First-principles data

We ran r²SCAN on SbO(SO4) [P-1] and found that its DOS effective mass md* of the conduction band is 1.1 m_0, its effective conduction band density of states (300 K) is 2.8e+19 per cm³, its energy difference between the first and second conduction bands is 1.58 eV, its effective hole mass is 1.3 m_0, its mh* (DOS) is 2.7 m_0 and its hole effective density of states (Nv) at room temperature is 1.1e+20 per cm³.

We ran r2SCAN+U on CuFe5(PO4)6 [R3] and found that its DOS effective mass md* of the conduction band is 12 m_0, its effective conduction band density of states (300 K) is 1e+21 per cm³, its CB1–CB2 separation within the CBM spin channel is 0.00 eV, its ΔE from CBM to opposite-spin CBM is 0.88 eV, its effective hole mass is 4.1 m_0 and its mh* (DOS) is 6.3 m_0.

We ran r²SCAN on KAlGeO4 [P63] and found that its DOS effective mass md* of the conduction band is 0.47 m_0, its effective conduction band density of states (300 K) is 8.1e+18 per cm³, its energy difference between the first and second conduction bands is 1.62 eV, its effective hole mass is 3.5 m_0, its mh* (DOS) is 6.4 m_0 and its hole effective density of states (Nv) at room temperature is 4.1e+20 per cm³.

We ran r²SCAN on Na2SmSbS4 [P2/m] and found that its DOS effective mass md* of the conduction band is 0.73 m_0, its effective conduction band density of states (300 K) is 1.6e+19 per cm³, its energy difference between the first and second conduction bands is 0.54 eV, its effective hole mass is 0.54 m_0, its mh* (DOS) is 0.74 m_0 and its hole effective density of states (Nv) at room temperature is 1.6e+19 per cm³.

When ordered Rb0.25Na0.5Li0.25H [Cmcm] is calculated with r²SCAN, the DOS effective mass md* of the conduction band is 0.66 m_0, the effective conduction band density of states (300 K) is 1.4e+19 per cm³, the energy difference between the first and second conduction bands is 0.18 eV, the effective hole mass is 2.3 m_0, the mh* (DOS) is 4.6 m_0 and the hole effective density of states (Nv) at room temperature is 2.4e+20 per cm³.

We ran r2SCAN+rVV10 on K2NaPuBr6 [P21/c] and found that its DOS effective mass md* of the conduction band is 16 m_0, its effective conduction band density of states (300 K) is 1.7e+21 per cm³, its CB1–CB2 separation within the CBM spin channel is 0.00 eV, its ΔE from CBM to opposite-spin CBM is 1.66 eV, its mh* (DOS) is 23 m_0 and its hole effective density of states (Nv) at room temperature is 2.7e+21 per cm³.

When Li2NbVS4 [P-6m2] is calculated with r²SCAN, the DOS effective mass md* of the conduction band is 3.3 m_0, the effective conduction band density of states (300 K) is 1.5e+20 per cm³, the CB1–CB2 separation within the CBM spin channel is 0.44 eV, the effective hole mass is 1.3 m_0, the mh* (DOS) is 1.2 m_0 and the hole effective density of states (Nv) at room temperature is 3.5e+19 per cm³.

When LiFeF6 [P42nm] is calculated with r2SCAN+U, the DOS effective mass md* of the conduction band is 8.0 m_0, the effective conduction band density of states (300 K) is 5.7e+20 per cm³, the CB1–CB2 separation within the CBM spin channel is 0.00 eV, the ΔE from CBM to opposite-spin CBM is 0.30 eV, the effective hole mass is 5.5 m_0 and the mh* (DOS) is 3.2 m_0.

When PbBiCu4FeS6 [Pmc21] is calculated with r²SCAN, the DOS effective mass md* of the conduction band is 7.3 m_0, the effective conduction band density of states (300 K) is 5e+20 per cm³, the CB1–CB2 separation within the CBM spin channel is 0.00 eV, the effective hole mass is 1.8 m_0, the mh* (DOS) is 1.7 m_0 and the hole effective density of states (Nv) at room temperature is 5.5e+19 per cm³.

We ran r2SCAN+rVV10 on MgAu2F12 [P-4m2] and found that its DOS effective mass md* of the conduction band is 2.8 m_0, its effective conduction band density of states (300 K) is 1.2e+20 per cm³, its energy difference between the first and second conduction bands is 0.00 eV, its effective hole mass is 4.5 m_0, its mh* (DOS) is 8.6 m_0 and its hole effective density of states (Nv) at room temperature is 6.3e+20 per cm³.

We ran r²SCAN on CaGa2SnO6 [R3] and found that its DOS effective mass md* of the conduction band is 0.27 m_0, its effective conduction band density of states (300 K) is 3.6e+18 per cm³, its energy difference between the first and second conduction bands is 3.50 eV, its effective hole mass is 6.1 m_0, its mh* (DOS) is 19 m_0 and its hole effective density of states (Nv) at room temperature is 2.1e+21 per cm³.

When hexagonal WO3 [P6/mmm] is calculated with r²SCAN, the DOS effective mass md* of the conduction band is 0.61 m_0, the effective conduction band density of states (300 K) is 1.2e+19 per cm³, the energy difference between the first and second conduction bands is 0.08 eV, the effective hole mass is 2.0 m_0, the mh* (DOS) is 6.2 m_0 and the hole effective density of states (Nv) at room temperature is 3.9e+20 per cm³.

When monoclinic Ga2S3 is calculated with r²SCAN, the DOS effective mass md* of the conduction band is 0.30 m_0, the effective conduction band density of states (300 K) is 4e+18 per cm³, the energy difference between the first and second conduction bands is 0.44 eV, the effective hole mass is 1.5 m_0, the mh* (DOS) is 3.1 m_0 and the hole effective density of states (Nv) at room temperature is 1.4e+20 per cm³.

When CrMoO4Cl [C2/m] is calculated with r2SCAN+U, the DOS effective mass md* of the conduction band is 8.4 m_0, the effective conduction band density of states (300 K) is 6.1e+20 per cm³, the CB1–CB2 separation within the CBM spin channel is 0.03 eV, the effective hole mass is 10 m_0, the mh* (DOS) is 8.6 m_0 and the hole effective density of states (Nv) at room temperature is 6.3e+20 per cm³.

When Ba2NpTiO6 [Fm-3m] is calculated with r²SCAN, the DOS effective mass md* of the conduction band is 6.0 m_0, the effective conduction band density of states (300 K) is 3.7e+20 per cm³, the CB1–CB2 separation within the CBM spin channel is 0.00 eV, the effective hole mass is 5.6 m_0, the mh* (DOS) is 8.2 m_0 and the hole effective density of states (Nv) at room temperature is 5.9e+20 per cm³.

When CrCmS3 [Pnma] is calculated with r²SCAN, the DOS effective mass md* of the conduction band is 0.56 m_0, the effective conduction band density of states (300 K) is 1e+19 per cm³, the CB1–CB2 separation within the CBM spin channel is 0.32 eV, the effective hole mass is 0.56 m_0, the mh* (DOS) is 0.70 m_0 and the hole effective density of states (Nv) at room temperature is 1.5e+19 per cm³.

We ran r2SCAN+rVV10 on C10H14ClNO3 [P21] and found that its DOS effective mass md* of the conduction band is 18 m_0, its effective conduction band density of states (300 K) is 2e+21 per cm³, its energy difference between the first and second conduction bands is 0.00 eV, its effective hole mass is 10 m_0, its mh* (DOS) is 14 m_0 and its hole effective density of states (Nv) at room temperature is 1.3e+21 per cm³.

We ran r2SCAN+U on perovskite TbCrO3 and found that its DOS effective mass md* of the conduction band is 3.8 m_0, its effective conduction band density of states (300 K) is 1.9e+20 per cm³, its CB1–CB2 separation within the CBM spin channel is 0.00 eV, its effective hole mass is 3.7 m_0, its mh* (DOS) is 7.5 m_0 and its hole effective density of states (Nv) at room temperature is 5.1e+20 per cm³.

We ran r2SCAN+rVV10 on RbTl4Br5 [Immm] and found that its DOS effective mass md* of the conduction band is 1.1 m_0, its effective conduction band density of states (300 K) is 3e+19 per cm³, its energy difference between the first and second conduction bands is 0.20 eV, its effective hole mass is 0.76 m_0, its mh* (DOS) is 1.8 m_0 and its hole effective density of states (Nv) at room temperature is 6.1e+19 per cm³.

We ran r²SCAN on Tl2AgF7 [Cmmm] and found that its DOS effective mass md* of the conduction band is 0.39 m_0, its effective conduction band density of states (300 K) is 6e+18 per cm³, its energy difference between the first and second conduction bands is 2.97 eV, its effective hole mass is 42 m_0, its mh* (DOS) is 28 m_0 and its hole effective density of states (Nv) at room temperature is 3.7e+21 per cm³.

When BaMnSiSe4 [P21/m] is calculated with r2SCAN+rVV10, the DOS effective mass md* of the conduction band is 1.1 m_0, the effective conduction band density of states (300 K) is 3e+19 per cm³, the CB1–CB2 separation within the CBM spin channel is 0.24 eV, the effective hole mass is 1.0 m_0, the mh* (DOS) is 1.6 m_0 and the hole effective density of states (Nv) at room temperature is 5.2e+19 per cm³.

We ran r2SCAN+U on BaCo2V2O8 [R-3] and found that its DOS effective mass md* of the conduction band is 7.4 m_0, its effective conduction band density of states (300 K) is 5.1e+20 per cm³, its CB1–CB2 separation within the CBM spin channel is 0.17 eV, its effective hole mass is 5.3 m_0, its mh* (DOS) is 11 m_0 and its hole effective density of states (Nv) at room temperature is 9e+20 per cm³.

When TlIn2Br2Cl [I4/mmm] is calculated with r2SCAN+rVV10, the DOS effective mass md* of the conduction band is 0.79 m_0, the effective conduction band density of states (300 K) is 1.8e+19 per cm³, the energy difference between the first and second conduction bands is 0.37 eV, the effective hole mass is 0.35 m_0, the mh* (DOS) is 0.90 m_0 and the hole effective density of states (Nv) at room temperature is 2.1e+19 per cm³.

When Ra2YPuO6 [Fm-3m] is calculated with r²SCAN, the DOS effective mass md* of the conduction band is 21 m_0, the effective conduction band density of states (300 K) is 2.4e+21 per cm³, the CB1–CB2 separation within the CBM spin channel is 0.24 eV, the effective hole mass is 9.3 m_0, the mh* (DOS) is 6.1 m_0 and the hole effective density of states (Nv) at room temperature is 3.8e+20 per cm³.